DFT results

slab model of the orthorhombic Pca21 ZrO2 (011) surface (free-standing, 6 cation layers), polar along c, each face carrying 3 H2O per 38 Å² cell, with 1 H⁺ fewer on the positive face and 1 more on the negative face by r2SCAN on r2SCAN+rVV10 geometries (remark: not checked against measurements) => γ_surf (mean of both faces, relative to the crystal and free H2O at 0 K) -0.13 J/m2, excess energy over the bulk monoclinic (P21/c) polymorph and free H2O molecules at 0 K -0.5 meV per cation, bulk energy difference ΔE, parent phase minus monoclinic (P21/c) phase 50.0 meV per cation
M-phase (P21/c) HfO2 (011) film with 8 layers of metal ions and vacuum on both sides, each surface carrying 3 added H2O per 37 Å² by one-shot HSE06 on r2SCAN+rVV10 orbitals and geometries (remark: the same calculation in r2SCAN+rVV10 missed its lab check) => γ_surf (mean of both faces, relative to the crystal and free H2O at 0 K) -0.14 J/m2, binding energy per adsorbed H2O relative to the pristine film (negative for favorable binding) -1.356 eV
M-phase (P21/c) Hf0.5Zr0.5O2 (001) film with 6 layers of metal ions and vacuum on both sides, hafnium planes alternating with zirconium planes, each surface carrying 2 NH in place of 2 O per 27 Å² cell by r2SCAN on r2SCAN+rVV10 geometries (remark: not checked against measurements) => γ_surf (mean of both faces, relative to the crystal and free NH3 and H2O at 0 K) 2.96 J/m2, total energy referenced to the monoclinic (P21/c) bulk crystal and isolated NH3 and H2O at T = 0 K 818.0 meV per cation, bulk energy difference ΔE, parent phase minus monoclinic (P21/c) phase 0.3 meV per cation, energy of reaction of the bare film with NH3 to release H2O, per O replaced by NH (exothermic if negative) 1.067 eV